Calculated properties

compound; case; functional; remark; result
a-InGaZnO4 (6.9 OH/nm²); band of the O-H stretch of hydrogen-bonded OH bonded to Ga (one mode per cell) at the reacting site after the step O-H* + Si(OEt)4 → O-Si(OEt)3* + EtOH, cell covering 1.2 square nanometres; rev-vdW-DF2; "one small patch, and a learned potential made the glass; the product may have lower forms"; mean length of the stretching bonds 0.982 Å
SiO2(101) (α-cristobalite, 4.9 single silanols/nm²); "band of the O-H stretch of weakly hydrogen-bonded OH bonded to Si (the lower in wavenumber of 2 such; one mode per cell) at the reacting site after the step O-MoOCl3* + H2O → O-MoOCl2(OH)* + HCl (earlier: MoOCl4 binds at O-H and loses Cl as HCl), cell covering 1.6 square nanometres"; rev-vdW-DF2; the product may have lower forms; mean length of the stretching bonds 0.980 Å
bare Cu(100); band of the Mo-O stretch of O bonded to two Cu and Mo (one mode per cell) at the reacting site after the step MoO2Cl2 → MoO2Cl* + Cl*, 1.0 nm² cell; r2SCAN+rVV10; the product may have lower forms; "mean length of the stretching bonds 1.790 Å; Cartesian force constant between the bond's two atoms (along the bond) 26.2 eV/Å²"
clean (111) surface of iridium; band of the symmetric Ir-C stretch of CH bonded to two C and Ir (one mode per cell) at the reacting site after the step RuCp2 → Ru(C5H5)* + C5H5*, cell covering 1.0 square nanometres; r2SCAN+rVV10; the product may have lower forms; "mean length of the stretching bonds 2.194 Å; Cartesian force constant between the bond's two atoms (along the bond) 3.9 eV/Å²; share of the named motion in the band 61 %"
clean (0001) surface of ruthenium; "band of the C-H stretch of CH bonded to two C and Ru (the lower in wavenumber of 2 such; one mode per cell) at the reacting site after the step Cu(acac)2 → Cu(acac)* + acac*, cell covering 1.0 square nanometres"; r2SCAN+rVV10; the product may have lower forms; "mean length of the stretching bonds 1.091 Å; Cartesian force constant between the bond's two atoms (along the bond) 30.3 eV/Å²"
clean (111) surface of rhodium; band of the antisymmetric Rh-O stretch of O bonded to three Rh (4 modes per cell) at the reacting site after the step O2 → O* + O* (O2 dissociates at its O-O bond), cell covering 1.0 square nanometres; rev-vdW-DF2; the product may have lower forms; mean length of the stretching bonds 1.995 Å
otherwise uncovered (001) face of silicon in its 2×1 reconstruction; band of the symmetric Ge-Si stretch of SiH2 bonded to two Ge (one mode per cell) at the reacting site before the step SiH2* → SiH* + H* (bridging neighbouring atoms of two dimers in one row (Ge and Ge)), cell covering 2.4 square nanometres; r2SCAN+rVV10; -; "mean length of the stretching bonds 2.446 Å; Cartesian force constant between the bond's two atoms (along the bond) 6.0 eV/Å²"
β-Si3N4(10-10) with NH2 and NH coverages of 4.5 and 4.5 nm⁻²; band of the N-H stretch of hydrogen-bonded NH2 bonded to Hf and Si (one mode per cell) at the reacting site after the step N-H* + Hf(NMe2)4 → N-Hf(NMe2)3* + HNMe2, cell covering 1.3 square nanometres; rev-vdW-DF2; the product may have lower forms; mean length of the stretching bonds 1.045 Å
hydroxylated bixbyite In2O3(111), with 3.4 bridging OH per nm²; "band of the antisymmetric Si-C stretch of CH3 bonded to Si (mixed with the rock of CH3 bonded to Si; one mode per cell) at the reacting site after the step O-H* + SiMe3(NMe2) → O-SiMe3* + HNMe2, 1.8 nm² cell"; r2SCAN+rVV10; the product may have lower forms; mean length of the stretching bonds 1.869 Å
saturated AlN(10-10) with one Al–NH2 bond per topmost Al and one N–H bond per topmost N; band of the antisymmetric N-H stretch of weakly hydrogen-bonded NH2 bonded to Al (2 modes per cell) at the reacting site after the step N-H* + N-Hf(NH2)3* → (N)2Hf(NH2)2* + NH3 (earlier: HfCl4 binds at N-H and loses Cl as HCl, then NH3 replaces the grafted group's Cl with NH2, releasing HCl (three times)), cell covering 0.9 square nanometres; r2SCAN+rVV10; the product may have lower forms; "mean length of the stretching bonds 1.012 Å; Cartesian force constant between the bond's two atoms (along the bond) 41.6 eV/Å²; hydrogen-bond length from H to N 2.43 Å"
hydroxylated α-Al2O3(0001), with 15.3 bridging OH per nm²; "band of the O-H stretch of hydrogen-bonded OH bonded to two Al (the higher in wavenumber of 2 such; one mode per cell) at the reacting site after the step O-H* + O-HfCl3* → (O)2HfCl2* + HCl (earlier: HfCl4 binds at O-H and loses Cl as HCl), 1.4 nm² cell"; rev-vdW-DF2; the product may have lower forms; mean length of the stretching bonds 0.981 Å
hydroxylated (-111)-oriented monoclinic HfO2 surface with 2.3 × 10¹⁴ terminal and 2.3 × 10¹⁴ bridging OH per cm²; band of the Hf-O stretch of OH bonded to Hf (one mode per cell) at the reacting site before the step O-H* + TiCl4 → O-TiCl3* + HCl, cell covering 1.3 square nanometres; r2SCAN+rVV10; -; "mean length of the stretching bonds 2.037 Å; Cartesian force constant between the bond's two atoms (along the bond) 12.6 eV/Å²"
OH-terminated 4H-SiC(0001) (one OH per surface Si atom); "band of the Si-O stretch of O bonded to Hf and Si (mixed with the Si-O stretch of OH bonded to Si; one mode per cell) at the reacting site after the step O-H* + HfCl4 → O-HfCl3* + HCl, cell covering 1.0 square nanometres"; rev-vdW-DF2; "an idealized termination; the product may have lower forms"; mean length of the stretching bonds 1.637 Å
bare Mo(110); band of the antisymmetric C-H stretch of CH3 bonded to C (4 modes per cell) at the reacting site after the step Ru(dmbd)(CO)3 → Ru(dmbd)(CO)2* + CO* (dmbd = 2,3-dimethylbutadiene), 1.1 nm² cell; PBEsol; the product may have lower forms; mean length of the stretching bonds 1.104 Å
Si0.5Ge0.5(100) with OH on the Si atom and H on the Ge atom of every dimer, alternating sides along the row; band of the O-H stretch of hydrogen-bonded OH bonded to Si (2 modes per cell) at the reacting site after the step O-H* + MoO2Cl2 → O-MoO2Cl* + HCl, cell covering 1.2 square nanometres; rev-vdW-DF2; "one random arrangement of the alloy; the product may have lower forms"; mean length of the stretching bonds 0.980 Å